Simulation summary

Q: What does MACE-MPA-0+D3(BJ) (machine-learned potential) give for Cs2SnCl6 (space group Fm-3m)?
A: The E<sub>f</sub> is -1.79 eV/atom.

Task: estimate the PBEsol result for SnCdSeTe (space group R3m, No. 160).
Answer: E<sub>f</sub> -0.35 eV/atom

Q: What does SCAN give for Sn<sub>2</sub>Si<sub>4</sub>C<sub>3</sub>Ge<sub>3</sub> (space group Cm, No. 8) (remark: doubtful: it includes the strain energy of another functional's geometry)?
A: The E<sub>f</sub> is 0.40 eV/atom.

Q: What does MACE-MPA-0+D3(BJ) (machine-learned potential) give for InScO<sub>3</sub> (space group P3m1, No. 156)?
A: The E<sub>f</sub> is -2.57 eV/atom.

Task: estimate the PBEsol result for Mo<sub>6</sub>BC<sub>3</sub> (space group Amm2, No. 38).
Answer: E<sub>f</sub> 0.05 eV/atom

Q: What does PET-OMat-S (machine-learned potential) give for Zn3SSeTe (space group P3m1, no. 156)?
A: The E<sub>f</sub> is -0.62 eV/atom.

Task: estimate the PBE result for WTi3O8 (space group C222).
Answer: E<sub>f</sub> -2.70 eV/atom

Q: What does PBE+U give for Ca4Fe2O7 (space group Cmce)?
A: The E<sub>f</sub> is -2.69 eV/atom.

Q: What does LDA+SOC give for WRuGeSi<sub>3</sub> (space group P4mm, No. 99) (remark: doubtful: it includes the strain energy of another functional's geometry)?
A: The E<sub>f</sub> is -0.25 eV/atom.

Q: What does PBEsol give for SnWO5 (space group I4mm)?
A: The E<sub>f</sub> is -1.76 eV/atom.

Task: estimate the PBEsol result for CsCuH<sub>2</sub>O<sub>2</sub> (space group C2, No. 5).
Answer: E<sub>f</sub> -0.98 eV/atom

Task: estimate the PET-OMat-S (machine-learned potential) result for ordered CoP<sub>0.5</sub>As<sub>0.5</sub> (space group P-6m2, No. 187).
Answer: E<sub>f</sub> -0.37 eV/atom

Task: estimate the PW91 result for ordered Sr<sub>0.5</sub>Ca<sub>0.5</sub>PbO<sub>3</sub> (space group P4/mmm, No. 123).
Answer: E<sub>f</sub> -1.53 eV/atom

Q: What does PET-MAD-S 1.6 (machine-learned potential) give for ordered In<sub>0.5</sub>Ga<sub>0.5</sub>As<sub>0.5</sub>Sb<sub>0.5</sub> (space group Pmm2, No. 25)?
A: The E<sub>f</sub> is -0.28 eV/atom.

Task: estimate the AM05 result for Ru2PtNiGe4 (space group Pm) (remark: doubtful: it includes the strain energy of another functional's geometry).
Answer: E<sub>f</sub> -0.37 eV/atom

Task: estimate the PBE result for hafnium silicate (HfSiO<sub>4</sub>) (space group C222<sub>1</sub>, No. 20).
Answer: E<sub>f</sub> -3.05 eV/atom
Experiment gives HfSiO4 (hafnon (zircon structure), I41/amd) a formation enthalpy of -2050.6 kJ/mol (298 K, drop solution calorimetry).